DFT results

1. Mg$_6$STe$_5$ in C2/m: PET-OMat-S (machine-learned potential) G$_{Hill}$ 32.95 GPa, E$_{VRH}$ 80.37 GPa, maximum zone-centre phonon frequency ω$_{max}$ of the modelled cell 288.7 1/cm, polycrystalline Poisson's ratio ν (Hill average) 0.220, polycrystalline P-wave velocity 4.522 km/s, aggregate shear-wave velocity V$_S$ 2.711 km/s
2. V3W in Fm-3m: HISS calculated bandgap 0.00 eV
3. Ti$_3$SiO$_8$ in Pm, neutral O vacancy ($\mathrm{V_{O}}$) (site 3 of 8), supercell of 24 atoms: SCAN0 (remark: doubtful) calculated max. energy gap near E$_F$ 3.425 eV
4. MgAl$_2$Se$_4$ in I-42m: r²SCAN calculated max. energy gap near E$_F$ 2.689 eV, calculated energy gap between occupied and unoccupied states 2.689 eV